First-principles data

wurtzite ZnO (P63mc), Si migration by the interstitial mechanism, path: the lowest for long-range travel within one plane, charge +4 / r2SCAN meta-GGA (remark: a rival form or path lies close; not checked against measurements) / diffusion barrier at -1.5% volume change under isotropic (hydrostatic) strain: 2.710 eV / diffusion barrier at +1.5% volume change under isotropic (hydrostatic) strain: 2.382 eV / E_m at -2% biaxial (001) in-plane strain: 2.574 eV / E_m at +2% biaxial (001) in-plane strain: 2.415 eV / E_m under [100] uniaxial stress at -1% strain (most favourable orientation): 2.548 eV / E_m under [100] uniaxial stress at +1% strain (most favourable orientation): 2.502 eV
Pd2Al (Pnma, no. 62), r2SCAN structure, axes b < a < c / HSE06 + Boltzmann transport with a constant mean free path (remark: the same calculation in r2SCAN missed its lab check; the mean Hall coefficient's sign depends on the scattering that is assumed) / normal Hall coefficient at 295 K (low field along a, negative for n-type conduction): 0.730 ×10⁻¹⁰ m³/C / ordinary low-field Hall coefficient R_H for B ∥ b at 295 K (negative for electrons): -2.01 ×10⁻¹⁰ m³/C / ordinary weak-field Hall coefficient at 295 K with the field along the c axis (negative for electron-like carriers): -0.667 ×10⁻¹⁰ m³/C / orientationally averaged weak-field ordinary Hall coefficient at 295 K: -0.648 ×10⁻¹⁰ m³/C